First-principles data

[HSE06] trigonal CsZnBiF6 (P312) (remark: doubtful): harmonic average of the effective mass of holes over crystal directions = 5.080 m₀
[PBEsol] monoclinic GaSbTa2O8 (P2): harmonic average of the effective mass of holes over crystal directions = 1.043 m₀, highest Gamma-point phonon wavenumber of the calculated cell = 826.8 cm-1
[MVS] CaCdZnO3 (P21/m) (remark: doubtful): harmonic average of the effective mass of holes over crystal directions = 0.929 m₀
[MS0] hexagonal ScInCO (P6_3mc): harmonic average of the effective mass of holes over crystal directions = 0.662 m₀
[revTPSS] trigonal CaAg2Se2 (P-3m1): harmonic average of the effective mass of holes over crystal directions = 0.592 m₀
[PBEsol] trigonal SrBeSbH (P3m1): harmonic average of the effective mass of holes over crystal directions = 0.622 m₀, Hill-averaged shear modulus GH = 42.40 GPa, Young's modulus (Voigt–Reuss–Hill average) = 100.4 GPa, elastic tensor component C11 = 130.2 GPa, elastic tensor component C12 = 26.47 GPa
[LDA] rhombohedral CsZnCdBO3Cl2 (R3): harmonic average of the effective mass of holes over crystal directions = 2.326 m₀, Hill-averaged shear modulus GH = 10.19 GPa, Young's modulus (Voigt–Reuss–Hill average) = 27.81 GPa, highest Gamma-point phonon wavenumber of the calculated cell = 1257 cm-1, CsZn2BO3Cl2–CsCd2BO3Cl2 mixing energy (R32 endmembers as reference) = -0.195 meV/atom, Poisson's ratio (Hill) = 0.364
[PBEsol] CsH2P (Cm): harmonic average of the effective mass of holes over crystal directions = 0.567 m₀, Hill-averaged shear modulus GH = 9.14 GPa, Young's modulus (Voigt–Reuss–Hill average) = 22.35 GPa, Poisson's ratio (Hill) = 0.223, vL (polycrystal) = 2.781 km/s
[LDA] trigonal TiSi4C5 (P3m1) (remark: doubtful): harmonic average of the effective mass of holes over crystal directions = 0.565 m₀
[r2SCAN+D3(BJ)] trigonal HfSn4S6Se4 (P3m1): harmonic average of the effective mass of holes over crystal directions = 0.287 m₀
[LAK] BaPdTe (F-43m): harmonic average of the effective mass of holes over crystal directions = 0.301 m₀
[PBEsol] In3GaGe4O14 (R-3m): harmonic average of the effective mass of holes over crystal directions = 2.191 m₀, Hill-averaged shear modulus GH = 83.49 GPa, Young's modulus (Voigt–Reuss–Hill average) = 221.6 GPa, highest Gamma-point phonon wavenumber of the calculated cell = 806.4 cm-1, Poisson's ratio (Hill) = 0.327, vL (polycrystal) = 6.926 km/s
[PBEsol] orthorhombic KScTi2O6 (Imm2): harmonic average of the effective mass of holes over crystal directions = 0.975 m₀
[r2SCAN+D3(BJ)] monoclinic Zr2PtSe3STe2 (Cm): harmonic average of the effective mass of holes over crystal directions = 0.327 m₀, highest Gamma-point phonon wavenumber of the calculated cell = 370.8 cm-1
[r2SCAN-L] monoclinic AgScSO5 (C2/c): harmonic average of the effective mass of holes over crystal directions = 2.927 m₀
[MS2] Sr3CaO8 (P2) (remark: doubtful): harmonic average of the effective mass of holes over crystal directions = 1.692 m₀
[GFN1-xTB (tight binding)] rhombohedral B4PAs2Sb (R3m): harmonic average of the effective mass of holes over crystal directions = 0.215 m₀, Hill-averaged shear modulus GH = 114.1 GPa, Young's modulus (Voigt–Reuss–Hill average) = 272.8 GPa, elastic tensor component C11 = 316.5 GPa, elastic tensor component C12 = 70.20 GPa
[r²SCAN] orthorhombic YInO3 (Pnma): harmonic average of the effective mass of holes over crystal directions = 1.191 m₀
[HISS+SOC] Ba2ZnO2Br2 (C2/m): harmonic average of the effective mass of holes over crystal directions = 1.593 m₀, Hill-averaged shear modulus GH = 18.13 GPa, Young's modulus (Voigt–Reuss–Hill average) = 46.87 GPa, highest Gamma-point phonon wavenumber of the calculated cell = 711.4 cm-1, Poisson's ratio (Hill) = 0.292, vL (polycrystal) = 3.492 km/s
[PBEsol] rhombohedral ScIn3GaN5 (R3m): harmonic average of the effective mass of holes over crystal directions = 0.517 m₀, Hill-averaged shear modulus GH = 53.17 GPa, Young's modulus (Voigt–Reuss–Hill average) = 142.1 GPa, elastic tensor component C11 = 231.7 GPa, elastic tensor component C12 = 104.6 GPa
[PBEsol] orthorhombic SrGeO2 (Pmmn): harmonic average of the effective mass of holes over crystal directions = 3.300 m₀, Hill-averaged shear modulus GH = 14.11 GPa, Young's modulus (Voigt–Reuss–Hill average) = 37.84 GPa, Poisson's ratio (Hill) = 0.341, vL (polycrystal) = 3.725 km/s
[LDA+SOC] tetragonal Li2BrClF8 (P-4) (remark: doubtful): harmonic average of the effective mass of holes over crystal directions = 5.247 m₀
[TM] NaInS2 (I-42d) (remark: doubtful: it relaxed to a cell whose proportions differ from the given one's by over 8%): harmonic average of the effective mass of holes over crystal directions = 0.643 m₀
[r2SCAN+D3(BJ)-ATM] Y2SiMoO8 (I-4) (remark: doubtful): harmonic average of the effective mass of holes over crystal directions = 4.076 m₀